DFT results

* PbHfSe3 [Amm2, orthorhombic]: TASK computed electronic band gap 0.9 eV
* CsBe4As3 [P4/mmm, tetragonal]: PBEsol+D3(BJ) computed electronic band gap 0.8 eV
* C5H5F3GaN [P2_1/c, monoclinic]: HSE06+D3(BJ) computed electronic band gap 4.8 eV
* Ni3Ag2PtCu9 [Cm]: PBEsol computed electronic band gap 0.0 eV
* Ag3Pd2Sn [C2], at 7.5 GPa: HSE06 computed electronic band gap 0.0 eV
* UBi2O6 [P-3m1, trigonal], (0001) biaxial strain, ε = +1%: HISS computed electronic band gap 3.3 eV
* TaV3Co4Ge4 [Cm, monoclinic]: HSE12 computed electronic band gap 0.0 eV
* C5H4Br2OS2 [C2/c], at 1 GPa: r2SCAN+D3(BJ) computed electronic band gap 2.6 eV
* NbSeS [R-3m, rhombohedral]: HSE06+D3(BJ) computed electronic band gap 0.0 eV
* layered LiNbO2: HSE06 computed electronic band gap 2.5 eV
* K5AuCl4 [C2/m, monoclinic]: HSE06 computed electronic band gap 3.9 eV
* V8CrFe3 [C2/m]: r²SCAN (remark: doubtful) computed electronic band gap 0.0 eV
* CrV2CN2 [I4/mmm], on the lattice of CrNb2CN2: HSE06 (remark: doubtful) computed electronic band gap 0.0 eV
* PbHfS3 [R3c, rhombohedral], (0001) biaxial strain, ε = -0.8%: HSE06 computed electronic band gap 1.8 eV
* Ga4B3N7 [R3m, rhombohedral]: HSE06 computed electronic band gap 4.1 eV
* Sn2Si2CGe3 [Cmm2], +1.5% shear strain between [001] and [010]: r²SCAN computed electronic band gap 0.0 eV